Calculated properties

crystal  space group  case  theory  calculated band gap [eV]
Zr6Co6LiNi2  Immm  -  SOGGA  0.0
hexagonal Ti4GaGeN2(11-20)  P-6m2, hexagonal  7.5 Å thick film  HSE06  0.0